RPBE on rescaled r2SCAN geometries gives a freestanding 1.9-nm-thick (10-10)-oriented thin film of hexagonal Os (P63/mmc, hexagonal) (16 atomic layers thick, outermost Os layer on each side 0.79 Å from the subsurface layer before relaxation) (remark: functionals differ widely on its moments) a largest local magnetic moment on any atom of 0.14 Bohr magnetons, a lowest site magnetic moment (largest moment taken as positive) of -0.01 Bohr magnetons and a summed site magnetic moments Σm_i per 16-atom cell of 0.28 Bohr magnetons. PBEsol on rescaled r2SCAN geometries predicts that an isolated [110] wire in vacuum, 0.55 nm in diameter, of cubic CoSi (P213, cubic) (14 atoms per unit cell, composition Co7Si7) (remark: partly reconstructed from the ideal cut) has a largest local magnetic moment on any atom of 1.47 Bohr magnetons, a lowest site magnetic moment (largest moment taken as positive) of -0.02 Bohr magnetons and a summed site magnetic moments Σm_i per 14-atom cell of 6.14 Bohr magnetons. r2SCAN gives cleavage through a sheet of Fe on Cu sites in the (111) plane of Cu (Fm-3m) (4.52 Fe per nm² or 1 per 4 primitive cells of the plane, neutral cell, cut between atomic planes 2.06 Å apart) a maximum atomic moment m_max at a rigid cleavage opening of 2.2 Å of 3.12 Bohr magnetons and a max. atomic magnetic moment (rigid cleavage, fully separated) of 3.15 Bohr magnetons. RPBE on rescaled r2SCAN geometries gives a free-standing 0.46 nm thick (112) film of Al3Ti (I4/mmm) (D022 structure, 2 atomic layers) (remark: functionals differ widely on its moments) a largest local magnetic moment on any atom of 0.00 Bohr magnetons. RPBE on rescaled r2SCAN geometries gives a freestanding 0.21-nm-thick (0001)-oriented thin film of hexagonal Ru (P63/mmc, hexagonal) (1 ML thick) a largest local magnetic moment on any atom of 1.73 Bohr magnetons and a summed site magnetic moments Σm_i per 1-atom cell of 1.73 Bohr magnetons. r2SCAN predicts that a free-standing 0.62 nm diameter [111] nanowire of ZrN (Fm-3m) (20 atoms per repeat, as Zr10N10) (remark: magnetic here, unlike the bulk, perhaps spuriously) has a largest local magnetic moment on any atom of 0.32 Bohr magnetons, a lowest site magnetic moment (largest moment taken as positive) of -0.11 Bohr magnetons and a summed site magnetic moments Σm_i per 20-atom cell of 0.66 Bohr magnetons. RPBE on rescaled r2SCAN geometries predicts that a freestanding 1.05-nm-thick (110)-oriented thin film of cubic RuAl (Pm-3m, cubic) (slab of 5 atomic layers, ordered H adlayer (7.9 atoms/nm²) on the top surface) (remark: functionals differ widely on its moments) has a largest local magnetic moment on any atom of 0.00 Bohr magnetons. r2SCAN on rescaled PBEsol geometries predicts that an isolated [111] wire in vacuum, 0.56 nm in diameter, of cubic Co (Fm-3m, cubic) (14 atoms per unit cell) (remark: a lower magnetic state may have been missed) has a largest local magnetic moment on any atom of 2.11 Bohr magnetons, a lowest site magnetic moment (largest moment taken as positive) of 1.87 Bohr magnetons and a summed site magnetic moments Σm_i per 14-atom cell of 27.80 Bohr magnetons. PBEsol on rescaled r2SCAN geometries predicts that an isolated [100] wire in vacuum, 0.44 nm in diameter, of cubic Mo (Im-3m, cubic) (3 atoms per unit cell) (remark: partly reconstructed from the ideal cut) has a largest local magnetic moment on any atom of 0.07 Bohr magnetons, a lowest site magnetic moment (largest moment taken as positive) of -0.01 Bohr magnetons and a summed site magnetic moments Σm_i per 3-atom cell of 0.13 Bohr magnetons. PBEsol on rescaled r2SCAN geometries predicts that a freestanding 1.75-nm-thick (11-20)-oriented thin film of hexagonal WC (P-6m2, hexagonal) (12 ML thick) (remark: functionals differ widely on its moments) has a largest local magnetic moment on any atom of 0.00 Bohr magnetons. r2SCAN gives brittle cleavage parallel to the (11-20) crystallographic plane of hexagonal Si3N4 (P63/m, hexagonal) (beta-Si3N4 lattice, parted within an atomic layer whose atoms are distributed over the two halves, each ending in N) (remark: this cut was chosen for its relaxed work, and a flat one may break fewer bonds) a maximum atomic moment m_max at a rigid cleavage opening of 1.9 Å of 0.28 Bohr magnetons, a maximum atomic moment m_max at a rigid cleavage opening of 2.6 Å of 0.32 Bohr magnetons, a maximum atomic moment m_max at a rigid cleavage opening of 3.6 Å of 0.40 Bohr magnetons and a max. atomic magnetic moment (rigid cleavage, fully separated) of 0.42 Bohr magnetons. PBEsol on rescaled r2SCAN geometries predicts that a free-standing 0.58 nm diameter [010] nanowire of IrSi (Pnma) (6 atoms per repeat, as Ir3Si3) (remark: its moments gain little, and may vanish with more k-points) has a largest local magnetic moment on any atom of 0.07 Bohr magnetons, a lowest site magnetic moment (largest moment taken as positive) of 0.00 Bohr magnetons and a summed site magnetic moments Σm_i per 6-atom cell of 0.17 Bohr magnetons. PBEsol on rescaled r2SCAN geometries gives a freestanding 1.09-nm-thick (112)-oriented thin film of tetragonal TaP (I41md, tetragonal) (asymmetric slab of 10 atomic layers, Ta-terminated top surface) (remark: functionals differ widely on its moments) a largest local magnetic moment on any atom of 0.00 Bohr magnetons. r2SCAN predicts that a free-standing 3.06 nm thick (111) film of TiN (Fm-3m) (25 atomic layers, both faces Ti-terminated) (remark: magnetic here, unlike the bulk, perhaps spuriously) has a largest local magnetic moment on any atom of 0.48 Bohr magnetons, a lowest site magnetic moment (largest moment taken as positive) of -0.12 Bohr magnetons and a summed site magnetic moments Σm_i per 25-atom cell of 0.74 Bohr magnetons. RPBE on rescaled r2SCAN geometries gives a freestanding 0.8-nm-thick (0001)-oriented thin film of hexagonal MoP (P-6m2, hexagonal) (5 atomic layers, Mo-terminated on both sides, ordered H adlayer of 5.5 atoms/nm² on the top surface) (remark: functionals differ widely on its moments) a largest local magnetic moment on any atom of 0.00 Bohr magnetons. PBEsol on rescaled r2SCAN geometries predicts that a freestanding 0.18-nm-thick (010)-oriented thin film of orthorhombic TiSi (Pnma, orthorhombic) (1 ML thick) (remark: partly reconstructed from the ideal cut; functionals differ widely on its moments) has a largest local magnetic moment on any atom of 0.00 Bohr magnetons. r2SCAN gives a freestanding 0.48-nm-thick (111)-oriented thin film of cubic Ta (Im-3m, cubic) (5 ML thick) (remark: magnetic here, unlike the bulk, perhaps spuriously; functionals differ widely on its moments) a largest local magnetic moment on any atom of 0.56 Bohr magnetons, a lowest site magnetic moment (largest moment taken as positive) of -0.56 Bohr magnetons and a summed site magnetic moments Σm_i per 5-atom cell of 0.00 Bohr magnetons. PBEsol on rescaled r2SCAN geometries predicts that a freestanding 3.08-nm-thick (111)-oriented thin film of cubic Rh (Fm-3m, cubic) (14 ML thick) (remark: functionals differ widely on its moments) has a largest local magnetic moment on any atom of 0.00 Bohr magnetons. r2SCAN gives a free-standing 0.6 nm diameter [110] nanowire of W (Im-3m) (8 atoms per repeat) (remark: magnetic here, unlike the bulk, perhaps spuriously) a largest local magnetic moment on any atom of 0.14 Bohr magnetons, a lowest site magnetic moment (largest moment taken as positive) of 0.00 Bohr magnetons and a summed site magnetic moments Σm_i per 8-atom cell of 0.56 Bohr magnetons. r2SCAN predicts that an isolated [100] wire in vacuum, 0.44 nm in diameter, of tetragonal TaAs (I41md, tetragonal) (3 atoms per unit cell, composition TaAs2) (remark: the relaxation wasn't fully converged; magnetic here, unlike the bulk, perhaps spuriously) has a largest local magnetic moment on any atom of 0.70 Bohr magnetons, a lowest site magnetic moment (largest moment taken as positive) of -0.07 Bohr magnetons and a summed site magnetic moments Σm_i per 3-atom cell of 0.56 Bohr magnetons. r2SCAN gives a free-standing 1.3 nm thick (0001) film of TaN (P-6m2) (9 atomic layers, both faces Ta-terminated) (remark: magnetic here, unlike the bulk, perhaps spuriously; functionals differ widely on its moments; another spin state competes) a largest local magnetic moment on any atom of 0.21 Bohr magnetons, a lowest site magnetic moment (largest moment taken as positive) of 0.00 Bohr magnetons and a summed site magnetic moments Σm_i per 9-atom cell of 0.44 Bohr magnetons. PBEsol on rescaled r2SCAN geometries gives an isolated [110] wire in vacuum, 1.15 nm in diameter, of cubic NiAl (Pm-3m, cubic) (36 atoms per unit cell, composition Al18Ni18) (remark: functionals differ widely on its moments; its moments gain little, and may vanish with more k-points) a largest local magnetic moment on any atom of 0.00 Bohr magnetons.